Computed values

Within PBEsol, the (010) surface of Sc2Se3 (space group Fddd) (10.7 Å film) is found to have an ionisation energy of 5.35 eV.

Within HSE06, the (100) surface of CaHfS3 (space group Pnma) (7.0 Å film) is found to have an ionisation energy of 6.53 eV.

Within EV93, a (110)-oriented surface of ordered PbSe0.5Te0.5 (space group P2/m, #10) (11.5-Å-thick slab) is found to have an ionisation energy of 4.29 eV.

Within HISS+SOC, a (010)-oriented surface of ordered CdS0.5Te0.5 (space group Pmc21, #26) (7.5-Å-thick slab) is found to have an ionisation energy of 5.85 eV.

A Zn substitutional on As (Zn_{As}) (site 2 of 2) in a sheet of As2 S2 Se1 (1/8 substitution) was studied in PBEsol, where its ionisation energy equals 5.59 eV.

Within r2SCAN, a (010) film of MgSiPAs (about 8 Å thick ({110} on the underlying tetragonal axes), with Sb for the outermost As) is found to have an ionisation energy of 5.25 eV.

A thin film exposing the (11-20) face of As1 Cu1 Mg1 (slab thickness of about 8 Å, indexed in the ordered cell, Mg atoms nearest the surface replaced with Zn) was studied in HSEsol+SOC, where its ionisation energy equals 4.83 eV.

A (010)-oriented surface of ordered Cd0.2Hg0.8S (space group Cm, #8) (6.2-Å-thick slab) was studied in r2SCAN, where its ionisation energy equals 5.81 eV.

A (010)-oriented surface of Ba2 Cu2 Hf1 S5 (space group C2/m, #12) (7.8-Å-thick slab) was studied in HSE06, where its ionisation energy equals 4.80 eV.

Within r2SCAN, neutral antisite Ti on the S sublattice (Ti_{S}) (4-fold site) in a sheet of S3 Ti1 (calculated in a cell of 32 atoms) (remark: doubtful) is found to have an ionisation energy of 6.11 eV.

Within HISS, a two-dimensional structure of S4 Sn1 V1 (space group P2/c, #13) (1L) (remark: doubtful: this k-mesh is coarse for a metal) is found to have an ionisation energy of 6.99 eV.

Within r2SCAN+rVV10, a two-dimensional structure of ordered Zr0.5Ti0.5SSe (space group P2/m, #10) (1L) is found to have an ionisation energy of 5.81 eV.

Within N12, a (010)-oriented surface of Hg2 Te3 Zn1 (space group Cc, #9) (13.5-Å-thick slab) is found to have an ionisation energy of 4.70 eV.

A (10-10)-oriented surface of Se2 Te1 Zn3 (space group P63mc, #186) (7.1-Å-thick slab) was studied in HSE06, where its ionisation energy equals 5.73 eV.

A sheet of Hf3SnS8 (space group P2/m) (2 layers) was studied in r2SCAN+D3(BJ), where its ionisation energy equals 6.84 eV.

A (110)-oriented surface of Ga2 In1 Sb3 (space group Cmc21, #36) (13.0-Å-thick slab) was studied in r2SCAN, where its ionisation energy equals 4.76 eV.